Formula & Case & Method & Remark & O 1s binding energy relative to the average for oxygen in the defect-free film [eV] \\
\hline
amorphous InGaZnO4 & O atom (neighbours Ga at 1.81 Å (which has 4 O), Ga at 1.82 Å (4 O), Zn at 1.96 Å (4 O)), defect-free, quenched sample 3 & r2SCAN ΔSCF & not checked against measurements; a learned potential made the glass & 0.29 \\